DFT results

formula	symmetry	functional	remark	E_f [eV per atom]
FrAuCu2S2	C2/m	HSE	doubtful: it includes the strain energy of another functional's geometry	-0.61
PdAuAl2	C2/m	GGA-PBEsol	-	-0.61